{"compound": "YNi4B", "space_group": "P6/mmm", "method": "r²SCAN", "a-axis resistivity at 300 K [μΩ·cm]": 30, "ρ_c(300 K) [μΩ·cm]": 10}
{"compound": "ZrCuGe2", "space_group": "P4/nmm", "method": "r²SCAN", "a-axis resistivity at 300 K [μΩ·cm]": 20, "ρ_c(300 K) [μΩ·cm]": 41}
{"compound": "Sr2PdAuAs2", "space_group": "P-6m2", "method": "PBEsol + spin-orbit coupling", "a-axis resistivity at 300 K [μΩ·cm]": 13, "ρ_c(300 K) [μΩ·cm]": 1500}
{"compound": "BaPtSi3", "space_group": "I4mm", "method": "PBEsol + spin-orbit coupling", "a-axis resistivity at 300 K [μΩ·cm]": 22, "ρ_c(300 K) [μΩ·cm]": 34}
{"compound": "ZrCo2Si2", "space_group": "I4/mmm", "method": "r²SCAN", "a-axis resistivity at 300 K [μΩ·cm]": 18, "ρ_c(300 K) [μΩ·cm]": 7.5}
{"compound": "SnTaS2", "space_group": "P63/mmc", "method": "PBEsol + spin-orbit coupling", "a-axis resistivity at 300 K [μΩ·cm]": 22, "ρ_c(300 K) [μΩ·cm]": 70}
{"compound": "ThPd2Ge2", "space_group": "I4/mmm", "method": "r²SCAN", "a-axis resistivity at 300 K [μΩ·cm]": 32, "ρ_c(300 K) [μΩ·cm]": 14}
{"compound": "L10 PdZn", "method": "r²SCAN", "a-axis resistivity at 300 K [μΩ·cm]": 5.0, "ρ_c(300 K) [μΩ·cm]": 2.7}